Calculated properties

| Compound | System | Functional | Remark | Result |
|---|---|---|---|---|
| Sn(100) on a BaO-ended BaSnO<sub>3</sub>(001) substrate | - | r2SCAN+rVV10 | - | spacing 2.77 Å |
| Pt-for-Ni substitution at the NiSi/Si interface, NiSi(101) ∥ Si(111) | incorporated dose: 0.97x10^14 at/cm2 | r2SCAN | an idealized interface; this method failed its lab check | segregation energy (from the interior of NiSi) -0.27 eV; shift of the electron barrier (doped less clean) -0.01 eV |